formula  symmetry  case  theory  remark  result
NiSi (nickel monosilicide)  Pnma, No. 62  unsupported nanowire of diameter 1.65 nm with its axis along [010], made, 60 atoms per unit cell, composition Ni30Si30, T = 300 K, transport along the wire axis  RPBE on rescaled r2SCAN geometries  not checked against measurements; partly reconstructed from the ideal cut  ballistic Landauer conductance at μ − EF = -0.2 eV 16.5 G₀; ballistic Landauer conductance at μ − EF = -0.1 eV 15.7 G₀; ballistic Landauer conductance at μ − EF = +0.1 eV 15.0 G₀; ballistic Landauer conductance at μ − EF = +0.2 eV 13.7 G₀
antiparallel bilayer of WSi2N4 on MoSi2N4 midway between AbBcBbA BaAcAaB and AbBcBbA CbBaBbC stacking  -  anion positions in capital letters, lowest plane first, strained to remove the lattice mismatch  DFT-LDA  not checked against measurements  energy relative to AbBcBbA BaAcAaB stacking 32.04 meV per unit cell; d_int (distance between the layers' facing atomic planes) 3.116 Å; out-of-plane potential difference (top minus bottom, in vacuum) 0.9 mV
CuAu-ordered GaAlAs2  P-4m2  interstitial Zn, an ordered alloy  HSE06 hybrid DFT  a lower state may be missing; a charge may not be stable; this method missed its lab check on levels  ZPL for capture of a valence-band hole (initial charge state +1) 1.09 eV; relaxation energy for hole capture in charge state +1 0.14 eV; ⟨ħω⟩ (h⁺ capture, initial q = +1) 32 meV; lower bound on the HR factor for hole capture at charge +1 4.3; classical energy barrier for hole capture by multiphonon emission at charge +1 1.66 eV; photoluminescence peak energy for radiative recombination of a valence-band hole with the defect in charge state +1 0.96 eV
the reaction Ta(CH3)Br4* + H* → TaBr4* + CH4* on Al-terminated Al3Ta(110)  -  -  harmonic transition-state theory on optB88-vdW//rev-vdW-DF2  the same calculation in rev-vdW-DF2 missed its lab check on barriers; a lower minimum lies just before the saddle  log10 of the site-normalized forward rate constant in s⁻¹ at unit coverages, 200 °C 6.9; log10 of the site-normalized forward rate constant in s⁻¹ at unit coverages, 300 °C 7.9; log10 of the site-normalized forward rate constant in s⁻¹ at unit coverages, 400 °C 8.6
monoclinic (P21/c) Hf0.5Zr0.5O2 with Ge on 6.25% of the cation sites  -  clamped to the polar phase's (001) plane at -1% biaxial strain, in its own lowest orientation, one quasi-random Hf15Zr15Ge2O64 cell  r2SCAN+rVV10  not checked against measurements  energy referenced to the polar Pca21 film -23.9 meV per formula unit
alpha-aluminum(III) oxide  R-3c, No. 167  Hf_Al–H_i pair, charge 0, C3 symmetry, local vibrational mode: the highest of 2, mainly a stretch of Hf-H  RPBE at r2SCAN's lattice  -  harmonic frequency ω 2330 1/cm
monoclinic HfO2  P21/c  Cr on Hf's site  HSE06 hybrid DFT  this method missed its lab check  lowest thermodynamically stable charge state -2 e
clean Si(001)-2×1, strained by +3.0% in its plane  -  reaction C (adatom) + Si (top layer) → C (top layer) + Si (adatom) (an adatom's exchange into the top layer), 2.51 nm² cell  RPBE//r2SCAN+rVV10  not checked against measurements; a bare dimer is flat rather than buckled in some state; on this stretched face a flat dimer may be lower  ΔE‡ 0.90 eV; reverse barrier height Eb,rev 1.09 eV
initially bare wurtzite ZnO(10-10) after replacing 6.0 O per nm² with S  -  cell area 1.34 nm²  r2SCAN+rVV10  -  change in the vacuum level from the unmodified surface, with potentials aligned deep in the slab 0.36 eV
amorphous InGaZnO4 generated with a cooling rate of 3 K/ps  -  O atom (bonded to 2 Ga and 1 Zn at 1.80 to 2.00 Å), quenched sample no. 1, free of defects  LAK on r2SCAN geometries  such values missed their lab check; a learned potential made the glass  nuclear quadrupole coupling constant C_Q of ¹⁷O 4.45 MHz
oxygen vacancy (V_O) in a-In2O3  -  structure 4, 180 atoms per cell, EF = EC, μ = ½E(O2)  HSE06 hybrid DFT  a learned potential made the glass; not checked against measurements; the highest saddle's energy is only estimated  formation plus migration energy for long-range diffusion, from the lowest-energy site, charge state +2 2.06 eV
amorphous indium gallium zinc oxide with an atomic ratio of In:Ga:Zn = 3:2:1  -  O atom (neighbours Ga at 1.82 Å (which has 4 O), In at 2.04 Å (4 O), In at 2.18 Å (5 O); 2.54 Å from the defect) at an O vacancy holding one H (charge +1; as H on metal; the missing O was bonded to 3 In and 1 Ga; nearest metals In at 1.9 Å, In at 2.2 Å, In at 2.6 Å, Ga at 2.7 Å and In at 3.8 Å)  r2SCAN ΔSCF  not checked against measurements; a learned potential made the glass; without the cell's charged background, about 0.2 eV higher per unit of positive charge  O 1s core-level shift (CLS) from the mean O binding energy in the pristine film 0.51 eV
gas-phase negative ion formation via e⁻ + ZrH4 → ZrH3 + H⁻  -  -  B2GP-PLYP-D3(BJ)//ωB97X-D3(BJ)  not checked against measurements  reaction threshold energy from thermochemistry at 0 K 2.49 eV
excess chlorine atom in a-Ta2N  -  in one cell, at the highest saddle of the easiest endless path, with nearby atoms Ta 2.33, Ta 2.45, Ta 2.54, N 2.55, N 2.59, Ta 2.77, Ta 2.79 Å away, without zero-point energy  PBEsol on rescaled r2SCAN geometries  not checked against measurements; the glass itself settled at a site, which makes this unsure; a saddle's energy may be too low, if the glass itself settled; a most stable site has a host atom moved to another place, and a lower one may have been missed; an unconverged hop may be higher; for H in metallic glasses such barriers are mostly above the measured ones; a learned potential made the glass  diffusion activation energy ED 3.31 eV
wurtzite aluminium nitride  -  N_Al defect, charge +1, spin 1/2, about Cs symmetry, nucleus: Al with 4 N at 1.85 to 1.98 Å, 2.8 Å from the atom with the most spin, mean of 2 alike  DD-PBE0 on HSE06 geometries  the isotropic part lacks core polarization  a_iso(²⁷Al) 33.5 MHz; axial hyperfine coupling constant b of ²⁷Al with A∥ = a + 2b 3.37 MHz
SiO2 (amorphous, low density)  -  one NH3 molecule, at the saddle point of the hop through one cell's limiting aperture, centered 2.79 Å from the closest atom of the undeformed glass, nearest contact H–O 2.28 Å  r2SCAN+rVV10  the glass is a bond-switching model; what the saddle joins is unconfirmed; the top is approximate, as no saddle converged  q_Bader(molecule) 0.01 e; longest intramolecular bond length 1.017 Å; largest shift in position of a host atom 0.36 Å; E_strain (glass) 0.06 eV
a shorted capacitor of polar (Pca21) HfO2 (001) between N-ended ZrN(111) electrodes  -  8 cation planes thick, rock-salt ZrN strained to fit the film, abrupt single-domain model, polarization counted from cubic fluorite, planes counted from the interface that the polarization points away from  r2SCAN+rVV10  not checked against measurements; the electrode is strained by up to 6.9%; an electrode reconstructed  mean QTAIM charge of the cations in cation plane 7 2.66 e; mean QTAIM charge of the cations in cation plane 8 2.58 e
GaP (gallium monophosphide)  F-43m, No. 216  CTB on (111), rotational twin, n-type, carrier concentration 2×10^20 cm^-3  r2SCAN meta-GGA  not checked against measurements  fault energy per unit area 20.0 mJ/m²
one Hf atom on free-standing pristine monolayer InSe  -  -  rev-vdW-DF2 on r2SCAN+rVV10 geometries  the same calculation in r2SCAN+rVV10 missed its lab check; the atom pulls one of the sheet's from its place; a lower state that displaces an atom of the sheet isn't counted  −ΔE_ads at the most stable site, relative to the free atom 4.75 eV
reaction Ir(acac)3* + H* → Ir(acac)2* + Hacac* on Al/Ir-terminated IrAl(110)  -  Hacac: acetylacetone (enol), acac: acetylacetonate  r2SCAN+rVV10//rev-vdW-DF2  the same calculation in rev-vdW-DF2 missed its lab check; the path may rise further; only an estimate, as no saddle converged  barrier height from the separately adsorbed reactants 1.06 eV
gaseous GaCl2(OH)⁻  -  doublet, anion of: dichloro(hydroxo)gallium  ωB97X-D3(BJ)  -  E_ZPE 0.408 eV; ω_min (harmonic) 101 1/cm; maximum harmonic vibrational wavenumber 3877 1/cm
Cu (copper)  Fm-3m, No. 225  interstitial boron atom at an extrinsic-type stacking fault lying in the (111) plane  RPBE on r2SCAN geometries  not checked against measurements  segregation energy at the lowest-energy site in the fault (negative = bound) -0.065 eV
F atom transfer from adsorbed SiF2I to the Si-terminated NbSi2(10-12) surface, leaving SiFI*  -  -  harmonic transition-state theory on r2SCAN+rVV10//rev-vdW-DF2  the same calculation in rev-vdW-DF2 missed its lab check on barriers  log₁₀ of the forward rate constant kf (s⁻¹) at 200 °C 5.8; log₁₀ of the forward rate constant kf (s⁻¹) at 300 °C 7.0; log₁₀ of the forward rate constant kf (s⁻¹) at 400 °C 7.9; log10 of the backward rate constant in site⁻¹ s⁻¹ at 300 °C and unit coverages 9.5
*AlI → *Al + *I on the mixed Al/Rh-terminated RhAl(110) surface  -  -  rev-vdW-DF2  this method puts whole depositions too far uphill  ΔrE for separately adsorbed species 0.01 eV
stack of two antiparallel PtSe2 monolayers slipping from the AbC AcB to the AbC BaC stacking sequence  -  vertical pressure Pz = 4 GPa, site labels in bottom-up order, uppercase anions  optB86b-vdW  not checked against measurements; sensitive to the choice of valence shells  Frenkel-Kontorova shear soliton energy 1.354 eV/nm; formation energy of a tensile domain wall within the FK model 2.258 eV/nm; tensile domain-wall width w from the Frenkel-Kontorova (FK) model 3.02 nm
bare β-Si3N4(0001)  -  surface N atom (bonded to 2 Si, and to O of the adsorbate; 0.2 Å below the adsorbate-free surface's top heavy atom) beside reacted O3 (split into O (on Si) and O2 (on N and Si)), coverage 0.67 per nm²  r2SCAN on r2SCAN+rVV10 geometries  the surface is metastable, as it has a lower form; other products may be lower; less sure, as electrons probably drifted into a level that the hole pulls down  Bader charge of N with the core hole (hole charge included) -1.05 e
SiO2/Si3N4 interface model 2  -  N atom (bonded to 3 Si at 1.71 to 1.74 Å; 1.7 Å from the defect's centre; 0.4 Å into the amorphous Si3N4 from the interface) at a Si dangling bond (backed by three N) (charge +1; 2.0 Å into the amorphous Si3N4 from the interface) in a stack  HSE06 ΔSCF  atoms' shifts narrowly missed their lab check; one small model of the interface  N 1s core-level shift relative to the same atom in the defect-free structure 1.23 eV
vapor-phase BH3 addition to MoOCl4 producing MoH(BH2O)Cl4  -  -  ωB97X-D3(BJ)  -  net charge on the Mo atom in reactant 1 by Hirshfeld partitioning 0.82 e; length of the reacting B–H bond in the second reactant 1.20 Å; Mayer bond index for the B-H bond that reacts in the second reactant 0.98; B Hirshfeld charge (reactant 2) 0.18 e
Cl atom transfer from adsorbed AlClF to the Al-terminated RuAl(100) surface, leaving AlF*  -  -  rev-vdW-DF2  this method missed its lab check  reaction barrier measured from the adsorbed reactant 0.39 eV
H/Si(001)-(2×1) (fully covered apart from the reacting sites)  -  band of the symmetric Si-H stretch of SiH3 bonded to Ge (one mode per cell) at the reacting site after the step SiH3Cl(g) → SiH3* + Cl* (at neighbouring atoms of two dimers in one row (bare Ge and bare Ge)), simulation cell of 2.4 nm²  rev-vdW-DF2  the product may have lower forms  mean bond distance of the stretching bonds 1.496 Å
O vacancy with added 2 H near the interface of amorphous SiO2 on amorphous InGaZnO4 (model 2)  -  at a depth of 1.2 Å in amorphous InGaZnO4 from interface 1  r2SCAN meta-GGA  one site in one model; the defect moves or rebonds away from this site; a nearby site is lower; a lower structure may be missing; the passivant doesn't stay bonded at the defect; an unsure charge correction; not checked against measurements  binding energy (positive if bound) relative to 2 separate atoms of interstitial H 5.0 Å into the amorphous InGaZnO4, Fermi level at the VBM of amorphous InGaZnO4 1.14 eV; binding energy, positive = bound, referenced to 2 separate H interstitial atoms 5.0 Å into the amorphous InGaZnO4, at EF = EC(a-InGaZnO4) 1.14 eV
[Ce(C2H4NO2)(H2O)7]²⁺ = [Ce(C2H4NO2)(OH)(H2O)5]⁺ + H2O + H⁺ (aqueous)  -  ligand, in any protonation state: glycinate  PBE0-D3(BJ)/SMD//B3LYP-D4 with no outer waters and a literature proton hydration energy  the same calculation in ωB97M-V/SMD missed its lab check; the method's mean absolute error on like measurements is 4.1 log units  negative base-10 logarithm of the acid dissociation constant at 25 °C 7.9